Compound; System; Method; Remark; Result
bond scission in adsorbed C2H6 to give 2 CH3* on the Si/Ti-terminated surface of Ti5Si3(0001); -; rev-vdW-DF2; "not checked against measurements; the program warned about an electronic state"; reaction energy at infinite separation of the adsorbed species -1.85 eV
amorphous HfSiO4; reaction Hf-O + NH3 → Hf-NH2 + H-O of one molecule with one Hf-O bond, at one 2.16 Å bond picked as typical, with the attacked Hf bonded to 7 O, and the leaving O to 3 Hf at angles of 90° and 147° to the bond; PBE0-D3(BJ) on r2SCAN+rVV10 geometries; "the same calculation in r2SCAN+rVV10 missed its lab check on reaction energies; a learned potential made the glass; other bonds change too; the search is unsure in glasses with a metal; the attacked bond doesn't fully break"; reaction energy relative to the gas-phase molecule and the pristine glass (negative = exothermic) 0.43 eV
Cu2O(100) with 5.6 bridging OH/nm² (model of native copper oxide); "reaction Ru(dmpd)2 → C14H21Ru* + H* (by C-H scission; Ru(dmpd)2 = bis(2,4-dimethylpentadienyl)ruthenium), 1.43 nm² periodic slab model"; r2SCAN+rVV10; not checked against measurements; final-state energy with products adsorbed, relative to reactants at infinite separation 0.25 eV
Si(001)-(2×1):Cl at an in-plane strain of +3.0%; "reaction Ge (second layer) + Si (top layer) → Ge (top layer) + Si (second layer) (direct exchange between the top two layers; the two bonded atoms swap places directly, with no adatom or vacancy to help), 2.51 nm² simulation cell"; HSE06-D3(BJ)//r2SCAN+rVV10; not checked against measurements; energy of the products relative to the reactants 0.34 eV